Calculated properties

Formula, Case, Method, Remark, Isotropic part of the ²⁹Si hyperfine tensor [MHz], ²⁹Si anisotropic hyperfine parameter b (with A∥ = a + 2b) [MHz]
Si, "Cr interstitial defect (Crᵢ), charge +1, spin 5/2, about Td symmetry, nucleus: Si with 4 Si at 2.36 Å, 6.09 Å from the atom with the most spin, mean of 24 alike", r2SCAN on HSE06 geometries, the isotropic part lacks core polarization, -0.79, -0.14